SiO$_2$/Si(110) interface, Si dangling bond (backed by three Si, a centre of the Pb family) near the interface, 0.7 Å into the Si from interface 2, total charge 0, reaction: Si• + HF → Si-F + H by r2SCAN+rVV10 (remark: one path at one site in one model; the released atom ends up bonded, not free; an end point may not be fully relaxed; the path dips below its start; not checked against measurements) → ΔE$_{rxn}$ -0.36 eV
vacant O site near the boundary between non-crystalline SiO$_2$ and non-crystalline InGaZnO$_4$, 0.8 Å into the amorphous InGaZnO4 from interface 1, total charge +2, reaction: among the atoms of H in the O vacancy + H on a nearby anion, a step that breaks In-O, Zn-O, Zn-O, O-H and Si-H and forms Ga-O, In-O, Zn-O, O-H and Si-H by HSE06 (remark: one path at one site in one model; an end point may not be fully relaxed; may include a change elsewhere in the stack; the path dips below its start; the reactants have a lower arrangement; not checked against measurements) → ΔE$_{rxn}$ -0.63 eV
ordinary near-interface As–As bond in Al$_2$O$_3$/GaAs(001) (As-terminated substrate), 1.0 Å into the GaAs from interface 1, the upper As-terminated (001) face of GaAs against Al2O3, total charge 0, reaction: As-As + H2O → As-OH + H-As by RPBE (remark: one path at one site in one model; an end point may not be fully relaxed; not checked against measurements) → ΔE$_{rxn}$ 1.16 eV
Si dangling bond (three O back bonds) near the interface of SiO$_2$ with the polar faces of 4H-SiC, 4.6 Å into the amorphous SiO2 from interface 1, the Si face, (0001), of 4H-SiC against SiO2, total charge 0, reaction: Si-Cl + H2O → Si-OH + HCl by r2SCAN+rVV10 (remark: one path at one site in one model; an end point may not be fully relaxed; the path dips below its end; the products have a lower arrangement; not checked against measurements) → ΔE$_{rxn}$ 0.06 eV
a Si dangling bond (backed by two Si and one O) near the interface of Al2O3 on Si(001), 0.6 Å into the Si from interface 1, the upper (001) face of Si against Al2O3, total charge 0, reaction: Si• + H2O → Si-OH + H by LC-ωPBE (remark: one path at one site in one model; the released atom ends up bonded, not free; an end point may not be fully relaxed; the path dips below its start; not checked against measurements) → ΔE$_{rxn}$ -0.52 eV
a Si dangling bond (backed by two Ge and one Si) near the interface of HfO2/SiO2 on Si0.75Ge0.25(001) strained to Si, 0.6 Å into the Si0.75Ge0.25 from interface 4, the lower (001) face of Si0.75Ge0.25 against SiO2, total charge 0, reaction: Si• + HCl → Si-Cl + H by r2SCAN+rVV10 (remark: one path at one site in one model; the released atom ends up bonded, not free; not checked against measurements) → ΔE$_{rxn}$ -0.43 eV
a regular O atom near the interface of amorphous HfO2 on amorphous In2O3, 6.5 Å into the amorphous In2O3 from interface 1, total charge +1, reaction: O-H → H on another O, sought towards the channel's middle by r2SCAN (remark: one path at one site in one model; may include a change elsewhere in the stack; the reactants have a lower arrangement; the products have a lower arrangement; not checked against measurements) → ΔE$_{rxn}$ 0.19 eV
N vacancy near the interface of Si$_3$N$_4$ on polar GaN surfaces, 3.3 Å into the GaN from interface 2, the N face, (000-1), of GaN against Si3N4, total charge +2, reaction: H in the N vacancy → the vacancy + H on a nearby anion by HISS (remark: one path at one site in one model; not checked against measurements) → ΔE$_{rxn}$ -0.50 eV